anatase TiO2 (space group I41/amd), F on O's site next to N on O's site | HSE (remark: F_O–N_O(+6) has rearranged away from the named sites; F_O–N_O(+6) may not be converged) | net spin moment at charge +6: 0 μ_B
SrAs3 (11-1) (space group C2/m), terminated by As over As and Sr | r²SCAN+rVV10 | mean in-plane tensile surface stress: 1.1 N/m
LaRhSi (space group P213), (100) surface, ending in Rh over La | r²SCAN | mean in-plane tensile surface stress: 0.9 N/m
FeNi8 (100) (space group I4/mmm), terminated by 3 Ni over FeNi2 | r²SCAN | workfunction: 4.44 eV
HfZrO4 (space group Pc), Ga on Hf's site next to Sr on Hf's site, an ordered alloy | HSE | binding energy of the complex (Ga_{Hf}⁻ + Sr_{Hf}²⁻ → (Ga_{Hf}-Sr_{Hf})³⁻, isolated defects minus complex): 0.06 eV
Cu2Zn0.5Fe0.5SnS4 (space group I-42m), random alloy | r²SCAN | heat of formation: -0.52 eV atom⁻¹
Cu2CdGeTe2S2 (space group C2), F on Te's site | r²SCAN with HSE06 band edges (remark: further charges may be stable) | transition level ε(+/-) measured from the VBM: 0.72 eV | transition level ε(+/-) measured down from the CBM: 0.33 eV
Gd3MnAlS7 (12-30) (space group P63), terminated by 2 S over S | r²SCAN | calculated band gap energy at the crystal face: 0.87 eV
β-RuP4 (space group P-1), (11-2) surface, ending in P over P, 2 P, P, P and 3 Ru, from the bulk band edges | HSE | ionization potential (IP): 6.11 eV
Ba4Y2Fe2O11 (space group Pmc21), (110) surface, ending in O over 2 O | r²SCAN+U | mean in-plane tensile surface stress: -0.4 N/m
orthorhombic SmNiO3 (121), terminated by 4 O over O | r²SCAN | mean in-plane tensile surface stress: 2.2 N/m
zinc-blende GaSb (space group F-43m), Be on Ga's site next to Ga on Sb's site | HSE | net spin moment at charge -1: 0 μ_B | net spin moment at charge -3: 0 μ_B
Y2(CN2)3 (space group R-3c), N self-interstitial | r²SCAN with HSE06 band edges (remark: further charges may be stable) | zero-phonon line for electron capture in charge state 0: 2.94 eV | d_FC (electron capture, initial charge state 0): 2.14 eV
LaMgPtGe2 (space group I-4m2), (103) surface, ending in Mg over Ge and, on the other side, ending in Pt over Ge | r²SCAN | mean surface excess energy per unit area: 1.00 J/m² | mean tensile surface stress averaged over in-plane directions: 0.5 N/m
BaMg5Ag2 (011) (space group Immm), terminated by Ba over Mg | r²SCAN | workfunction: 2.21 eV
YAl3N4 (space group Cm), Mn dopant on an Y site | r²SCAN with HSE06 band edges (remark: Its formation energy is below zero at every Fermi level, so either the crystal takes up this defect in bulk, or a competing phase that would limit it isn't listed) | transition level ε(2+/+) measured from the VBM: 1.09 eV | transition level ε(2+/+) measured down from the CBM: 2.61 eV | transition level ε(+/0) measured from the VBM: 1.78 eV | transition level ε(+/0) measured down from the CBM: 1.93 eV | transition level ε(0/-) measured from the VBM: 2.44 eV | transition level ε(0/-) measured down from the CBM: 1.27 eV